Calculated properties

corundum-type Mg4Ta2O9 (P-3c1) (element: Mg) was studied in r2SCAN, harmonic, where its single-axis r.m.s. atomic displacement √⟨u²⟩ of Mg at T = 298 K (r2SCAN meta-GGA) equals 0.072 angstrom.

Within r2SCAN, harmonic, CsMg4P3 (P4/mmm, No. 123) (element: Mg) is found to have a single-axis r.m.s. atomic displacement √⟨u²⟩ of Mg at T = 298 K (r2SCAN meta-GGA) of 0.104 angstrom.